formula; space group; case; theory; δ(Np) relative to NpAl2 [mm/s]
SrNiNpS3; Cmcm, orthorhombic; neptunium-237 Mössbauer spectra; DFT-r2SCAN; 8
Rb2Cu3NpF12; C2, monoclinic; neptunium-237 Mössbauer spectra; r²SCAN+rVV10; -3